[r2SCAN+rVV10] Ga₃Se₂S (space group No. 156), phosphorus-on-selenium substitution (P_Se) (site 4 of 4), substitution level 1/12 (remark: doubtful): cell spin magnetic moment = 0.125 μ_B, highest spin moment of any atom = 0.038 μ_B
[r2SCAN] Ba5Ta4O15 (space group P-3m1), H substituting for O (site 3 of 3), 1 in 15 (remark: doubtful: the moment doesn't fit the electron count, so bands are partly filled on this k-mesh): cell spin magnetic moment = 0.875 μ_B, highest spin moment of any atom = 0.235 μ_B